orthorhombic NaLiO8Cl2 (space group Amm2) ((100) plane strained biaxially by +1.2%) was studied in DFT-PBE, where its volume equals 14.0 Å³/atom.
A two-dimensional (2D) nanosheet of Cd2SSe was studied in DFT-PBE, where its computed smallest direct gap equals 1.797 eV.